Calculated properties

r²SCAN+rVV10 gives the BaF2(110) [Fm-3m]/Ca2Nb2O7(110) [Fd-3m] interface a separation work of 0.530 J m-2, a minimum atom–atom distance between film and substrate of 2.04 Å and an interface dipole barrier of -0.976 eV.
r²SCAN+rVV10 predicts that the SrSnO3(010) [Pnma]/BaZrO3(100) [Pm-3m] interface has a separation work of 3.08 J m-2, a minimum atom–atom distance between film and substrate of 2.04 Å and an interface dipole barrier of 1.99 eV.